Simulation summary

compound	space group	method	result	experimental value
AlKGe$_{3}$O$_{8}$	#164	r2SCAN+rVV10	density 3.78 g/cm³; cohesive energy 5.20 eV/atom	AlKGe3O8 (paracelsian type, Pnma): density 3.34 g/cm³
MgO$_{2}$	#58	r2SCAN+rVV10	density 3.28 g/cm³; energy above competing phases 138 meV/atom; cohesive energy 4.41 eV/atom	MgO2 (Pa-3): density 3.3 g/cm³, cohesive energy 303.6 kcal/mol (single crystal, atomization enthalpy at 298.15 K)
Ta$_{2}$ScRb$_{2}$CsO$_{8}$	#164	r2SCAN meta-GGA	density 5.46 g/cm³; energy above competing phases 41 meV/atom; cohesive energy 6.06 eV/atom	-
ordered Rb$_{0.5}$Na$_{0.5}$FeO$_{2}$	#4	DFT (PBE)	density 3.81 g/cm³; energy above competing phases 22 meV/atom; cohesive energy 4.52 eV/atom	-
TiFeN$_{2}$	#166	r2SCAN meta-GGA	density 5.74 g/cm³; energy above competing phases 46 meV/atom; cohesive energy 5.73 eV/atom; states at Fermi level 0.28 per eV per atom	-
NiLiKO$_{2}$	#129	r2SCAN meta-GGA	density 2.80 g/cm³; energy above competing phases 96 meV/atom; cohesive energy 3.97 eV/atom	-
Cu$_{6}$Zr$_{2}$P$_{5}$	#139	r2SCAN meta-GGA	density 6.47 g/cm³; energy above competing phases 208 meV/atom; cohesive energy 4.39 eV/atom; states at Fermi level 0.24 per eV per atom	-
TlMnFeSe3	C2221	r2SCAN meta-GGA	density 5.72 g/cm³; cohesive energy 3.52 eV/atom	-
Li4Fe2Zr2O9	Cmmm	r2SCAN+U	density 4.15 g/cm³; energy above competing phases 28 meV/atom	-
hexagonal GeSb$_{2}$Te$_{4}$	-	vdW-DF3-opt2	density 6.34 g/cm³; energy above competing phases 3 meV/atom	density 6.467 g/cm³ (stable, layered, calculated from lattice parameters)
Th$_{2}$CF$_{2}$	#166	r2SCAN+rVV10	density 9.82 g/cm³; cohesive energy 6.87 eV/atom; states at Fermi level 0.315 per eV per atom	-
CuMn$_{2}$RbAs$_{2}$	#139	r2SCAN+rVV10	density 4.89 g/cm³; energy above competing phases 79 meV/atom; cohesive energy 3.41 eV/atom	-